Simulation summary

## cubic ordered Ba0.5Sr0.5HfO3 (Fm-3m), under biaxial strain of -3.6% in the (001) plane
DFT (r2SCAN) results
average in-plane normal stress (+ tensile, − compressive): -17.96 GPa

## tetragonal ordered Ge0.25Si0.75 (P-4m2), under biaxial strain of +2.4% in the (100) plane
hybrid DFT (HSE06) results
theoretical band-gap energy: 0.78 eV

## CsCl-type IrAl
CHGNet 0.3.0 (machine-learned potential) results
K0: 224 GPa

## rhombohedral ordered ZnGa1.5Al0.5O4 (R-3m), +1.5% (0001) biaxial strain, out-of-plane dimension fixed
DFT (PBE) results
me*: 0.25 mₑ

## In4Se3S (P3m1)
PET-OMat-S+D3(BJ) (machine-learned potential) results
enthalpy of formation: -0.51 eV atom⁻¹

## monoclinic Nb1 O5 V1 (Cc)
PET-OMat-S (machine-learned potential) results
remark: without LO-TO splitting
highest Γ-point phonon frequency: 915 cm-1

## monoclinic ordered Sn0.25Ge0.75Se (Pm)
rev-vdW-DF2 results
atomic volume: 24.5 Å³ per atom

## tetragonal O8 Pb2 Te1 W1 (I-4), same cell size and shape as Ba2WTeO8
DFT (PBE) results
hole effective mass (harmonic mean over directions): 1.730 mₑ

## orthorhombic ordered W0.75Mo0.25O3 (Amm2), -1.2% [010] uniaxial strain
DFT (PBE) results
remark: doubtful
hole effective mass (harmonic mean over directions): 1.655 mₑ

## cubic tricobalt tetrasulfide (Fd-3m)
revPBE results
density of states N(E) averaged over approximately EF ± 0.4 eV: 0.606 states/eV per atom

## β-aluminum fluoride
DFT (PBE) results
enthalpy of formation: -3.54 eV atom⁻¹
experiment: AlF3 (R-3c): formation enthalpy -1510 kJ/mol, or -3.913 eV/atom (298 K)

## monoclinic ordered Hf0.75Zr0.25N (C2/c)
PET-OMAD-S (machine-learned potential) results
K0: 259 GPa